Calculated properties

| compound | symmetry | system | method | remark | result |
|---|---|---|---|---|---|
| beta-Ga2O3 | C2/m | Ge on Ga's site next to N on O's site, in its lowest form at each charge | DD-r2SCAN | not checked against measurements | relaxation volume (charge 0) 1.0 Å³; slope of the formation energy with tensile biaxial strain in the (001) plane (charge 0) -28 meV/%; slope of the formation energy with tensile strain under uniaxial stress along [100] (charge 0) -26 meV/% |
| wurtzite ZnO | P63mc | N on O's site next to interstitial Zn, in its lowest form at each charge | DD-r2SCAN | not checked against measurements | relaxation volume (charge +2, Fermi level at the valence band top) 16.3 Å³; relaxation volume (charge +2, Fermi level at the conduction band bottom) 21.2 Å³; slope of the formation energy with tensile biaxial strain in the (001) plane (charge +2, Fermi level at the valence band top) -217 meV/%; slope of the formation energy with tensile strain under uniaxial stress along [100] (charge +2, Fermi level at the valence band top, minimum over orientations) -72 meV/%; slope of the formation energy with tensile strain under uniaxial stress along [100] (charge +2, Fermi level at the valence band top, maximum over orientations) -51 meV/% |
| CaF<sub>2</sub> (calcium fluoride) | Fm-3m, No. 225 | Na<sub>Ca</sub>–V<sub>F</sub> pair, lowest formation energy configuration for each q | DD-r2SCAN | not checked against measurements | relaxation volume (charge +1, Fermi level at the valence band top) 0.8 Å³; relaxation volume (charge +1, Fermi level at the conduction band bottom) 12.1 Å³ |
| 4H-silicon carbide | P6<sub>3</sub>mc, No. 186 | Mg<sub>Si</sub>–V<sub>Si</sub> pair, lowest formation energy configuration for each q | DFT (r2SCAN) | the spin is unsure; not checked against measurements | relaxation volume (charge +1, Fermi level at the valence band top) 9.0 Å³; relaxation volume (charge +1, Fermi level at the conduction band bottom) 9.4 Å³; slope of the formation energy with tensile biaxial strain in the (001) plane (charge +1, Fermi level at the valence band top) -187 meV/%; slope of the formation energy with tensile strain under uniaxial stress along [100] (charge +1, Fermi level at the valence band top, minimum over orientations) -124 meV/%; slope of the formation energy with tensile strain under uniaxial stress along [100] (charge +1, Fermi level at the valence band top, maximum over orientations) 23 meV/% |
| cubic yttria | - | Hf<sub>Y</sub>–V<sub>O</sub> pair, lowest formation energy configuration for each q | hybrid DFT (HSE06) | not checked against measurements | relaxation volume (charge -1, Fermi level at the valence band top) 0.1 Å³; relaxation volume (charge -1, Fermi level at the conduction band bottom) -4.5 Å³; slope of the formation energy with tensile biaxial strain in the (001) plane (charge -1, Fermi level at the valence band top, minimum over orientations) -8 meV/%; slope of the formation energy with tensile biaxial strain in the (001) plane (charge -1, Fermi level at the valence band top, maximum over orientations) 7 meV/%; slope of the formation energy with tensile strain under uniaxial stress along [110] (charge -1, Fermi level at the valence band top, minimum over orientations) -32 meV/%; slope of the formation energy with tensile strain under uniaxial stress along [110] (charge -1, Fermi level at the valence band top, maximum over orientations) 38 meV/% |
| GaSb (gallium antimonide) | - | point defect Cu<sub>Ga</sub>, lowest formation energy configuration for each q | DD-r2SCAN | not checked against measurements | relaxation volume (charge -1, Fermi level at the valence band top) -8.8 Å³; relaxation volume (charge -1, Fermi level at the conduction band bottom) -32.1 Å³; slope of the formation energy with tensile biaxial strain in the (001) plane (charge -1, Fermi level at the valence band top) 35 meV/%; slope of the formation energy with tensile strain under uniaxial stress along [110] (charge -1, Fermi level at the valence band top, minimum over orientations) -5 meV/%; slope of the formation energy with tensile strain under uniaxial stress along [110] (charge -1, Fermi level at the valence band top, maximum over orientations) 39 meV/% |
| HfZrO<sub>4</sub> (HZO) | Pc, No. 7 | Si<sub>Hf</sub>–Ta<sub>Hf</sub> pair, chemically ordered alloy, most stable configuration at every charge state | hybrid DFT (HSE06) | not checked against measurements | relaxation volume (charge -1, Fermi level at the valence band top) 2.3 Å³; relaxation volume (charge -1, Fermi level at the conduction band bottom) 0.5 Å³; slope of the formation energy with tensile biaxial strain in the (001) plane (charge -1, Fermi level at the valence band top) -147 meV/%; slope of the formation energy with tensile strain under uniaxial stress along [100] (charge -1, Fermi level at the valence band top) -58 meV/% |
| IrO<sub>2</sub> (iridium oxide) | P4<sub>2</sub>/mnm, No. 136 | S interstitial migration, S kicks out a host O in its rest configuration, highest-energy saddle point for 3D diffusion, 1×O around S, displaced host O | DFT (r2SCAN) | rough, from a coarse k-mesh | relaxation volume 19.5 Å³ |
| AlN (aluminum nitride) | - | Sc<sub>Al</sub>–Zr<sub>Al</sub> pair, lowest formation energy configuration for each q | hybrid DFT (HSE06) | not checked against measurements | relaxation volume (charge -1, Fermi level at the valence band top) 17.3 Å³; relaxation volume (charge -1, Fermi level at the conduction band bottom) 10.3 Å³; slope of the formation energy with tensile biaxial strain in the (001) plane (charge -1, Fermi level at the valence band top) -610 meV/%; slope of the formation energy with tensile strain under uniaxial stress along [100] (charge -1, Fermi level at the valence band top, minimum over orientations) -220 meV/%; slope of the formation energy with tensile strain under uniaxial stress along [100] (charge -1, Fermi level at the valence band top, maximum over orientations) -215 meV/% |
| Mo<sub>3</sub>Si (trimolybdenum silicide) | Pm-3n, No. 223 | point defect P<sub>i</sub>, a further low-energy site, P surrounded by 1 Si and 5 Mo, offset 1.42 Å from the closest undisplaced Si position | DFT (r2SCAN) | rough, from a coarse k-mesh | relaxation volume 19.8 Å³ |
| Si (silicon) | - | Sb<sub>Si</sub>–Se<sub>Si</sub> pair, lowest formation energy configuration for each q | DD-r2SCAN | the pair may not be bound | relaxation volume (charge +2, Fermi level at the valence band top) 18.3 Å³; relaxation volume (charge +2, Fermi level at the conduction band bottom) 12.9 Å³; slope of the formation energy with tensile biaxial strain in the (001) plane (charge +2, Fermi level at the valence band top) -143 meV/%; slope of the formation energy with tensile strain under uniaxial stress along [110] (charge +2, Fermi level at the valence band top, minimum over orientations) -93 meV/%; slope of the formation energy with tensile strain under uniaxial stress along [110] (charge +2, Fermi level at the valence band top, maximum over orientations) -41 meV/% |
| MgO (magnesium oxide) | - | F<sub>O</sub>–Sc<sub>Mg</sub> pair, lowest formation energy configuration for each q | hybrid DFT (HSE06) | the pair may not be bound; not checked against measurements | relaxation volume (charge +2, Fermi level at the valence band top) 8.4 Å³; relaxation volume (charge +2, Fermi level at the conduction band bottom) 29.1 Å³; slope of the formation energy with tensile biaxial strain in the (001) plane (charge +2, Fermi level at the valence band top) -119 meV/%; slope of the formation energy with tensile strain under uniaxial stress along [110] (charge +2, Fermi level at the valence band top) -57 meV/% |
| baddeleyite-type hafnia | - | Ba<sub>Hf</sub>–Si<sub>Hf</sub> pair, lowest formation energy configuration for each q | hybrid DFT (HSE06) | not checked against measurements | relaxation volume (charge -2, Fermi level at the valence band top) 10.8 Å³; relaxation volume (charge -2, Fermi level at the conduction band bottom) 10.7 Å³; slope of the formation energy with tensile biaxial strain in the (001) plane (charge -2, Fermi level at the valence band top) -212 meV/%; slope of the formation energy with tensile strain under uniaxial stress along [100] (charge -2, Fermi level at the valence band top) -157 meV/% |
| W (tungsten) | - | Ga<sub>W</sub>–V<sub>W</sub> pair, in the lowest-lying minimum on its diffusion path | DFT (PBEsol) | this method missed its lab check | relaxation volume -6.5 Å³ |
| zinc-blende GaAs | F-43m | As on Ga's site next to Cu on Ga's site, in its lowest form at each charge | hybrid DFT (HSE06) | - | relaxation volume (charge 0) -1.8 Å³; slope of the formation energy with tensile biaxial strain in the (001) plane (charge 0) 9 meV/%; slope of the formation energy with tensile strain under uniaxial stress along [110] (charge 0, minimum over orientations) 4 meV/%; slope of the formation energy with tensile strain under uniaxial stress along [110] (charge 0, maximum over orientations) 5 meV/% |
| RuSi (ruthenium monosilicide) | Pm-3m, No. 221 | B<sub>i</sub>–V<sub>Ru</sub> pair | DFT (r2SCAN) | - | relaxation volume (216-site supercell) 5.1 Å³; distance from the defect atom to the nearest Si atom 1.84 Å; distance from the B defect atom to the center of the vacant site 1.91 Å; Bader charge of the B defect atom -1.63 e |
| C (carbon) | Fd-3m, No. 227 | Be<sub>C</sub>–Be<sub>C</sub> pair, lowest formation energy configuration for each q | hybrid DFT (HSE06) | - | relaxation volume (charge -1, Fermi level at the valence band top) 6.8 Å³; relaxation volume (charge -1, Fermi level at the conduction band bottom) 5.9 Å³; slope of the formation energy with tensile biaxial strain in the (001) plane (charge -1, Fermi level at the valence band top, minimum over orientations) -378 meV/%; slope of the formation energy with tensile biaxial strain in the (001) plane (charge -1, Fermi level at the valence band top, maximum over orientations) -338 meV/%; slope of the formation energy with tensile strain under uniaxial stress along [110] (charge -1, Fermi level at the valence band top, minimum over orientations) -304 meV/%; slope of the formation energy with tensile strain under uniaxial stress along [110] (charge -1, Fermi level at the valence band top, maximum over orientations) -70 meV/% |
| zinc-blende InP | F-43m | interstitial Sb, in the lowest form on its migration path | DFT (PBEsol) | a rival form or path lies close; the same calculation in r2SCAN missed its lab check | relaxation volume (charge +3, Fermi level at the valence band top) 40.8 Å³; relaxation volume (charge +3, Fermi level at the conduction band bottom) 79.3 Å³ |
| ZrN (zirconium nitride) | Fm-3m, No. 225 | Br trapped at a vacancy of Zr, Br with 6 N and 4 Zr neighbors | DFT (r2SCAN) | rough, from a coarse k-mesh | relaxation volume 10.5 Å³ |
| anatase (titanium dioxide) | - | point defect N<sub>i</sub>, in the lowest-lying minimum on its diffusion path | DFT (r2SCAN) | not checked against measurements | relaxation volume (charge -1, Fermi level at the valence band top) 3.5 Å³; relaxation volume (charge -1, Fermi level at the conduction band bottom) 4.1 Å³ |
| AuAl | P2<sub>1</sub>/m, No. 11 | rearranged defect that began as N on Au's site, starting from Au Wyckoff 2e (nearest neighbor Al, 2.59 Å), monoclinic β = 92° | DFT (r2SCAN) | a host atom left its site as it relaxed | relaxation volume (240-site supercell) -3.2 Å³; distance from the defect atom to the nearest Al atom 1.86 Å; distance from the N defect atom to the center of the site where it began 1.25 Å; Bader charge of the N defect atom -2.54 e |
| α-quartz silica | P3<sub>2</sub>21, No. 154 | C<sub>O</sub>–K<sub>i</sub> pair, lowest formation energy configuration for each q | DD-r2SCAN | not checked against measurements | relaxation volume (charge 0) 29.9 Å³ |
| AuAl2 | Fm-3m | S trapped at a vacancy of Au, S next to 8 Al | DFT (r2SCAN) | rough, from a coarse k-mesh | relaxation volume -1.0 Å³ |
| alpha-aluminum oxide | R-3c, No. 167 | La<sub>Al</sub>–Si<sub>Al</sub> pair, lowest formation energy configuration for each q | DFT (r2SCAN) | not checked against measurements | relaxation volume (charge -1, Fermi level at the valence band top) 28.4 Å³; relaxation volume (charge -1, Fermi level at the conduction band bottom) 20.5 Å³; slope of the formation energy with tensile biaxial strain in the (001) plane (charge -1, Fermi level at the valence band top) -938 meV/%; slope of the formation energy with tensile strain under uniaxial stress along [100] (charge -1, Fermi level at the valence band top, minimum over orientations) -359 meV/%; slope of the formation energy with tensile strain under uniaxial stress along [100] (charge -1, Fermi level at the valence band top, maximum over orientations) -294 meV/% |